When cubic ZnPd2Li [Fm-3m, #225] (keeping the LiPd2Sn lattice) is calculated with PBE, the ⟨dNN⟩ is 2.750 Å and the average nearest-neighbor distance at the 8-coordinate Zn site is 2.750 Å.

When rhombohedral Ru3Mo2 [R-3m, #166] (+2% biaxial strain parallel to (10-10), zero out-of-plane strain) is calculated with PBE, the ⟨dNN⟩ is 2.760 Å, the minimum first-shell distance around Ru is 2.760 Å and the maximum first-shell Ru–neighbour separation r_max is 2.812 Å.

We ran PBE+D3(BJ) on trigonal Hg2PI [P3m1, #156] (keeping the Cd2PI lattice) and found that its ⟨dNN⟩ is 2.609 Å and its avg. 1NN shell distance (Hg site) is 2.504 Å.

When monoclinic MoW2GeSi5 [Cm, #8] (+3% biaxial strain parallel to (100), zero out-of-plane strain) is calculated with r²SCAN, the ⟨dNN⟩ is 2.604 Å, the minimum first-shell distance around Mo is 2.590 Å and the maximum first-shell Mo–neighbour separation r_max is 2.711 Å.

When monoclinic AlGaInN3 [Cm, #8] (+3% biaxial strain parallel to (001), zero out-of-plane strain) is calculated with PBEsol, the ⟨dNN⟩ is 1.978 Å, the minimum first-shell distance around N is 1.907 Å and the maximum first-shell N–neighbour separation r_max is 2.197 Å.

When orthorhombic ordered W0.75Mo0.25S2 [Imm2, #44] ([100], [010] shear strain component = +0.75%) is calculated with PBE+D3(BJ), the ⟨dNN⟩ is 2.404 Å, the minimum first-shell distance around Mo is 2.401 Å and the maximum first-shell Mo–neighbour separation r_max is 2.406 Å.

We ran PBE on monoclinic ordered NiGe0.625Si0.375 [Pm, #6] ([100], [010] shear strain component = +3%) and found that its ⟨dNN⟩ is 2.327 Å, its minimum first-shell distance around Ge is 2.345 Å and its maximum first-shell Ge–neighbour separation r_max is 2.854 Å.

We ran PBE on SnGeSi2O8 [P1] (+1.6% uniaxial strain along [001], other dimensions held) and found that its ⟨dNN⟩ is 1.683 Å, its minimum first-shell distance around Sn is 1.940 Å and its maximum first-shell Sn–neighbour separation r_max is 1.965 Å.

We ran r²SCAN on α-MoB2 ([0001], [11-20] shear strain component = +0.75%) and found that its ⟨dNN⟩ is 1.963 Å, its minimum first-shell distance around B is 1.743 Å and its maximum first-shell B–neighbour separation r_max is 1.744 Å.

When a sheet of MoSSe (+2% biaxial strain in its plane) is calculated with PBEsol, the ⟨dNN⟩ is 2.444 Å, the distance between the outermost atomic planes is 3.455 Å, the minimum first-shell distance around S is 2.395 Å and the maximum first-shell S–neighbour separation r_max is 2.410 Å.

When Mg2GeCo3O6 [P3m1] (on the lattice of Mg2CdCo3O6) is calculated with PBE, the ⟨dNN⟩ is 2.142 Å and the average nearest-neighbor distance at the 6-coordinate Ge site is 2.350 Å.

When tetragonal Co2AgTa [P4/mmm, #123] (keeping the TaRuCo2 lattice) is calculated with PBEsol, the ⟨dNN⟩ is 2.603 Å and the average nearest-neighbor distance at the 12-coordinate Ag site is 2.607 Å.